First-principles data

TiVRh (space group P2/c) (+3% biaxial strain in the (001) plane) was studied in DFT-PBEsol, where its electronic DOS in a window of about ±0.4 eV centered on the Fermi energy equals 1.096 states/eV per atom, its strain energy equals 21.01 meV atom⁻¹ and its average in-plane stress (tensile positive) equals 7.711 GPa.
FeRuPtAu5 (space group Pmm2) was studied in DFT-PBEsol, where its formation enthalpy equals 0.19 eV per atom.
diphosphorus trisulfide (space group Pnma, no. 62) was studied in DFT (LDA), where its orientationally averaged effective hole mass (harmonic average) equals 0.613 m₀.
Within DFT (r2SCAN), Ti2CoPd2Si4 (space group P-3m1, no. 164) is found to have an atomic volume of 15.4 Å3/atom.
Within HSE06+D3, C10H7F2N3O (space group P-1) (at 0.5 GPa) is found to have an a-axis length of 4.614 Å, a unit-cell edge length b of 9.662 Å, a cell parameter along the c axis of 10.52 Å, a volumetric mass density of 1.639 g/cc, a mean NN distance of 1.185 Å and a minimum distance from N to its nearest neighbors of 1.318 Å.
Within MACE-MPA-0 (machine-learned potential), K2LiCuPbO4 (space group Cm) is found to have an atomic volume of 15.4 Å3/atom.
lead diselenide (space group Pbcn, no. 60) was studied in PBE0, where its threshold energy for strong absorption (10 per micrometer) equals 1.663 eV, its reflectance R at λ = 589 nm equals 32.43 %, its real part of the complex refractive index at 589 nm equals 3.494, its real part of the complex refractive index at 193 nm equals 1.612 and its imaginary refractive index (193 nm) equals 2.688.
Within PBEsol+DMFT, Ta2W3Mo2 (space group R-3m, no. 166) (+1% biaxial strain in the (0001) plane) is found to have a highest long-lived on-site d-electron moment in the paramagnetic (PM) phase of 0.063 Bohr magnetons, a largest instantaneous d-shell moment m_inst of 1.714 Bohr magnetons and a mass enhancement factor of 1.023.
Within hybrid DFT (HSE06), Gd4SnPTe2 (space group P2/m, no. 10) is found to have an electronic DOS in a window of about ±0.2 eV centered on the Fermi energy of 0.255 states/eV per atom, an electron spin polarization in an energy window around EF of 32.00 % and a largest local magnetic moment (spin contribution) of 7.053 Bohr magnetons.
LuAu2 (space group P6/mmm, no. 191) (+1.2% uniaxial strain along [0001]) was studied in DFT (r2SCAN), where its strain averaged over the two transverse directions equals -0.169 %.
Within TASK, NaCaCoH6 (space group F-43m, no. 216) (on the lattice of NaSrCoH6) is found to have an electron effective mass of 0.73 m₀.
Hf4AgIn3 (space group I4/mmm) was studied in DFT (r2SCAN), where its a-axis length equals 4.348 Å, its cell parameter along the c axis equals 17.54 Å, its volumetric mass density equals 11.68 g/cc, its mean NN distance equals 3.067 Å, its minimum distance from Hf to its nearest neighbors equals 3.064 Å and its maximum first-shell Hf–neighbour separation r_max equals 3.113 Å.